First-principles data

When monoclinic In4AgAu7Bi2Sb2 (Cm, No. 8) is calculated with GGA-PBEsol, the atomic volume is 21.8 Å^3/atom. We ran HSEsol on orthorhombic Co-Cu-Ag-Al compound Co2CuAgAl4 (C222, No. 21) and found that its atomic volume is 12.6 Å^3/atom.